Task: estimate the optB88-vdW result for TiPtSi2 (Pmn2_1, No. 31) (under biaxial strain of -0.75% in the (001) plane).
Answer: density of states within about 0.2 eV of the Fermi level 0.425 states/eV per atom